DFT results

r²SCAN predicts that Pd13Te2 (space group P-1) has a ratio of the second-greatest to the greatest of the three principal plasma energies of 0.93, a share of sunlight that a flat surface absorbs of 32 %, a transmittance of daylight through a film 10 nm thick of 23 %, a plasmonic quality −ε1/ε2 at 633 nm of 0.56, a reflectance at 633 nm of 67 % and a contrast of the reflectance between polarisations at 633 nm of 4 points.

r²SCAN predicts that TaNi2Te2 (space group Pnma) has a ratio of the second-greatest to the greatest of the three principal plasma energies of 0.87, a share of sunlight that a flat surface absorbs of 53 %, a transmittance of daylight through a film 10 nm thick of 29 %, a plasmonic quality −ε1/ε2 at 633 nm of 0.00, a reflectance at 633 nm of 49 % and a contrast of the reflectance between polarisations at 633 nm of 19 points.